Simulation summary

FIn3Ir (Cmmm) was studied in r²SCAN+rVV10, where its mean Ir Bader volume equals 29.1 Å^3, its mean In Bader volume equals 27.9 Å^3 and its mean F Bader volume equals 17.7 Å^3. Within DFT (r2SCAN), In6Pd5 (Immm) is found to have a mean Pd Bader volume of 19.0 Å^3 and a mean In Bader volume of 18.2 Å^3.